First-principles data

hybrid DFT (HSE06) gives an arsenic-for-tellurium substitution in a sheet of Hf₂S₃Te (substituted fraction x = 1/6) an electron work function of 5.73 eV. TM gives the (0 0 1) surface plane of AuAg₃ (Cmcm, orthorhombic) (9.4 Å thick film) (remark: doubtful: the k-mesh, or the interpolation on it, may be too coarse) an electron work function of 4.52 eV.